Computed values

| crystal | system | functional | remark | initial-state O 1s core-level binding energy shift relative to the O average in the defect-free film [eV] | initial-state O 1s core-level shift (CLS) from the same atom's binding energy in the pristine structure [eV] |
|---|---|---|---|---|---|
| InGaZnO₄ (amorphous, low density, 4.75 g/cm³) | O atom (bonded to 2 In and 2 Zn; 2.88 Å from the defect) at an O vacancy holding one H (charge -1; as H on metal; the missing O was bonded to 1 In and 3 Zn; nearest metals Zn at 1.7 Å, In at 2.0 Å, Zn at 2.3 Å, Zn at 3.1 Å and Zn at 3.2 Å) | r2SCAN | not checked against measurements; a learned potential made the glass; it may ionize in a larger cell; metals trap two of the electrons, and in HSE06 such forms are almost never as stable as charge +1; without the cell's charged background, about 0.2 eV higher per unit of positive charge; with the core hole its sign may differ | -0.17 | -0.27 |